DFT results

compound  symmetry  system  functional  remark  result
Y3Rh2AuZn3  P31m  -  r2SCAN meta-GGA  -  N(E) within ~0.4 eV of EF 0.544 states/eV per atom
IrPt2(10-10) surface  P-3m1  21.5 Å film  r2SCAN meta-GGA  -  N(E) within ~0.2 eV of EF 1.390 states/eV per atom
rock-salt NpN(001) surface  -  19.2 Å film  DFT (PBEsol)  doubtful: differences from other cells or methods may come from unequal k-meshes, smearings or other settings  largest atomic spin magnetic moment 2.705 Bohr magnetons
InAl4N2P3(11-20) surface  R3m  7.3 Å film  HSE06 hybrid DFT  -  electron affinity χ 3.90 eV
Hf4PdCu  P4/mmm  -  N12  doubtful: it includes the strain energy of another functional's geometry  E_form -0.30 eV per atom
Y6C2N  C2/m  neutral Y vacancy defect (next to 3 C), 36-atom cell, from the pure elements  r²SCAN+SOC  doubtful: it includes the strain energy of another functional's geometry  formation enthalpy 3.54 eV
W3Mo4  I4/mmm  -  DFT (PBEsol)  -  N(E) within ~0.4 eV of EF 0.569 states/eV per atom
V6WMo  Amm2  Mn substituting for Mo, 1 in 4  r2SCAN meta-GGA  -  energy of substitution 0.19 eV
MgZn2S3  P63mc  S-site Cl (next to 3 Mg and 1 Zn), 16.7% Cl  TASK  doubtful: the k-mesh, or the interpolation on it, may be too coarse  total magnetization of the cell 1 Bohr magnetons; largest atomic spin magnetic moment 0.095 Bohr magnetons
Ba3Sn2O7  I4/mmm  Sn-site vanadium, 1 in 4  DFT (PBEsol)  -  total magnetization of the cell 1 Bohr magnetons; largest atomic spin magnetic moment 0.781 Bohr magnetons
MgScHfFe(110) surface  P4mm  10.8 Å film  HSE12+SOC  -  calculated band gap 0.00 eV
Ti4GaC2Se  P-6m2  (11-20) surface, 6.3 Å film  r²SCAN+D3(BJ)-ATM  -  N(E) within ~0.2 eV of EF 0.526 states/eV per atom
Bi2S3  P-1  neutral S vacancy defect (2-fold site), 30-atom cell, Bi-rich  MACE-MPA-0 (machine-learned potential)  -  formation enthalpy 0.56 eV
HgWO4  C2/c  O-site F (4-fold site), 1 in 16  HSE06 hybrid DFT  doubtful: it includes the strain energy of another functional's geometry  energy of substitution 0.41 eV
SrZn2GeSi  I4mm  -  DFT (PBEsol)  -  cell volume per atom 19.1 A^3/atom
CaC12  P6/mmm  sheet, 2 layers  r²SCAN+D3(BJ)  -  avg. NN distance rNN 1.525 Å; vertical distance between the top and bottom atoms 12.23 Å; mean interlayer spacing ⟨d⟩ 7.691 Å
CdHgSeTe  Pmc21  (010) surface, 7.7 Å film  HSE06 hybrid DFT  -  surface energy σ 0.19 J/m2
RbCrSe2  R-3m  -  mBEEF  -  hole conductivity effective mass (directional harmonic mean) 0.659 m_e; largest atomic spin magnetic moment 3.256 Bohr magnetons
Y2PdCuAl4  Amm2  Al-site Zn (12-fold site), 1 in 16  r²SCAN+SOC  doubtful: it includes the strain energy of another functional's geometry  energy of substitution 0.37 eV
orthorhombic NiGe  Pnma  (110) surface, 5.8 Å film  optB86b-vdW  -  calculated band gap 0.00 eV
V3WCr  C2/m  (001) surface, 5.8 Å film  r2SCAN meta-GGA  -  electron work function 3.82 eV
Bi6O8S  R-3  -  MACE-MPA-0 (machine-learned potential)  -  Voigt–Reuss–Hill shear modulus 23.45 GPa; Hill-averaged Young's modulus 56.46 GPa; elastic stiffness coefficient c11 80.19 GPa; elastic stiffness coefficient c12 19.03 GPa; elastic stiffness coefficient c13 14.62 GPa; elastic stiffness coefficient c33 42.77 GPa
YAlSi(110) surface  I41md  4.3 Å film  DFT-LDA  -  E_vac − E_VBM 4.03 eV
WO2Cl2  -  sheet  TASK  -  electron affinity χ 5.79 eV